Compound, Symmetry, Theory, Result
Ag6ClO8Y, Fm-3m, r²SCAN, "electrons per atom (filled shells, O 2p) 4.9; band centre from the Fermi level (filled shells, O 2p) -3.97 eV"
CuS6Ta2, C2/m, r2SCAN+rVV10, log moment slope with log volume 1.07; hydrostatic bulk modulus 31.8 GPa